Computed values

V_O near an interface of HfO2/SiO2/Si(110), 2.5 Å into the amorphous SiO2 from interface 1, the upper (110) face of Si against SiO2, at a site bonded to 2 Si by HISS (remark: one site in one model; shallow levels aren't counted) -> stable charge across the gap of Si 0.00 e